First-principles data

K2TlInTe4 in I-42m by HSE06 → calculated direct gap E_g^dir 1.36 eV, calculated band gap with SOC 0.91 eV, calculated direct band gap with SOC 1.35 eV
Ga5P3Te2S in Pmm2 by HSE06 → calculated direct gap E_g^dir 1.79 eV, calculated band gap with SOC 1.54 eV, calculated direct band gap with SOC 1.66 eV